Calculations on the W-Fe-Al compound WFe2Al [Fm-3m, cubic] with WC (remark: not the ground state) yield a net magnetic moment of 0.22 μB per atom.
Calculations on MnTe (manganese monotelluride) [Fm-3m, cubic] with RPBE (remark: not the ground state) yield a density of states at the Fermi level of 0.495 states/eV per atom, a mean Fermi velocity of 5.168 10⁵ m/s, a spin polarisation near the Fermi level of 7.52 % and a largest spin moment on one atom of 4.409 μB. In the lab, MnTe (NiAs type, P63/mmc) shows an ordered moment of 5 μB (for Mn).
With PBEsol, we obtain for Pb2ZrTaO6 [Fm-3m] (on the lattice of Pb2TaTiO6) a mean distance to the nearest neighbour of 2.135 Å and a mean distance from the Zr site to its 6 nearest neighbours of 2.032 Å.
Calculations on GeSn2N4 [P21/m, monoclinic] with MACE-MPA-0 (machine-learned potential) yield an elastic Debye temperature of 335.9 K.
With PBE, we obtain for Mg3ZnO4 (magnesium zinc oxide) [Cmmm, orthorhombic] a lattice constant a of 6.037 Å, a lattice constant b of 8.543 Å, a lattice constant c of 3.024 Å, a density of 4.308 g/cm³ and a mean distance to the nearest neighbour of 2.124 Å.
Calculations on BaSrZr2O6 (barium strontium zirconium oxide) [P4/mmm, tetragonal] (uniaxial ε_[100] = +1.6%, ε⊥ = 0) with rigid-ion Morse (force field) yield an energy relative to the unstrained cell of 4.207 meV/atom and a uniaxial stress, positive in tension of 5.577 GPa.
Calculations on a 2D sheet of Sb2Se2Te (-1.6% in-plane biaxial strain) with LDA yield a hole mass (harmonic mean over directions) of 0.224 m_e, an energy relative to the unstrained cell of 4.519 meV/atom and a mean in-plane stress, positive in tension of -1.577 N/m.
With SevenNet-0 (machine-learned potential), we obtain for GeSi5 [I-4m2, tetragonal] (-1.5% equibiaxial strain in (001)) (remark: without LO-TO splitting) a highest zone-center phonon frequency of 405 cm⁻¹.
With PBEsol, we obtain for La2YScO6 (lanthanum yttrium scandium oxide) [Amm2, orthorhombic] a calculated smallest direct gap of 3.617 eV.
Calculations on ScInO3 (scandium indium oxide) [Pm-3m, cubic] with revPBE (remark: without LO-TO splitting) yield a highest zone-center phonon frequency of 616 cm⁻¹.
Calculations on Cu2ZnGeTe4 [I-42m] (+2.4% biaxial strain in the (001) plane, other dimensions held) with LDA yield a mean distance to the nearest neighbour of 2.565 Å, a shortest distance from Cu to its first shell of neighbours of 2.533 Å and a longest distance from Cu to its first shell of neighbours of 2.533 Å.
With PBE, we obtain for PdNi3Si6 [R-3m] a formation energy of -0.41 eV per atom.